formula	space group	functional	formation energy per atom [eV/atom]
delafossite YCuO2	R-3m	r²SCAN	-2.60
ZrTiC	R3m	r²SCAN	-0.69
Ga3AlO6	R-3	r²SCAN	-2.37
IrB	P-6m2	r²SCAN	-0.21
Ca3Si4P6	P21/m	r²SCAN	-0.72
Sc2SnTe	R-3m	r²SCAN	-1.01
Sc2Mn3Cu9As7	P-6	r²SCAN	-0.38
CoTeO3 (cobalt(II) tellurite)	Pnma	HSE06	-1.16